With r2SCAN, we obtain for La migration along the fcc Rh Σ11 (113)[1-10] symmetric tilt GB (remark: this method missed its lab check) a ΔE_seg (reference: most stable solute site in bulk Rh, negative = segregation favored) of -1.76 eV.